Experiment gives Mn (β, P4132) a band gap of 0 eV (metallic, no gap).
Q: What does PW91 give for Mn (Fm3̄m, no. 225)?
A: The computed bandgap is 0.00 eV.

Q: What does rev-vdW-DF2 give for GeSiN2 (P-6m2)?
A: The computed bandgap is 0.00 eV.

Q: What does hybrid DFT (HSE06) give for Cs2 Hg1 Se1 (Fm3̄m, no. 225)?
A: The computed bandgap is 2.28 eV.

Task: estimate the HSE06@PBE result for C2 K1 La1 O6 (Cm, no. 8) (remark: doubtful).
Answer: computed bandgap 7.57 eV

Task: estimate the PBE0@PBE result for Mg1 O4 Sn3 (Cm, no. 8) (ε = +2.4% along [001], all other strain components zero).
Answer: computed bandgap 2.57 eV

Task: estimate the mBJ result for Mg3N2O8 (P21/c).
Answer: computed bandgap 7.71 eV

Q: What does MS2 give for C1 Ge11 (Cm, no. 8)?
A: The computed bandgap is 0.00 eV.

Task: estimate the WC result for Mn2 Ta1 (P6₃/mmc, no. 194) (ε_biax = -1.6% in the (0001) plane).
Answer: computed bandgap 0.00 eV

Q: What does DFT-LDA give for Au2 In1 N1 (P4/mmm, no. 123)?
A: The computed bandgap is 0.00 eV.

Task: estimate the DFT (PBEsol) result for Fe2 O1 Te1 (R3̄m, no. 166) (remark: not the ground state).
Answer: computed bandgap 0.00 eV

Task: estimate the HSE06@PBE result for Mo4 S1 Se1 Te6 (Pm, no. 6) (ε = +1% along [010], all other strain components zero).
Answer: computed bandgap 0.83 eV

Q: What does DFT-LDA give for Ba1 Hg1 P2 Sr1 (P3m1, no. 156) (constrained to the BaSrHgAs₂ lattice)?
A: The computed bandgap is 0.00 eV.

Q: What does DFT (PBEsol) give for Ba2 N2 O12 Si6 Sr1 (P3, no. 143) (under 3 GPa pressure)?
A: The computed bandgap is 4.73 eV.

Task: estimate the HSE06@PBE result for C1 Mg3 Te1 (Pm3̄m, no. 221) (ε_biax = -2.4% in the (001) plane).
Answer: computed bandgap 1.16 eV

Q: What does DFT (PBEsol) give for Ag1 O1 S1 Y1 (P3m1, no. 156)?
A: The computed bandgap is 0.87 eV.

Task: estimate the DFT (PBEsol) result for a sheet of Se1 Te1 W1 (uniaxial strain εyy = +2%, y in-plane and ⊥ shortest lattice vector).
Answer: computed bandgap 1.35 eV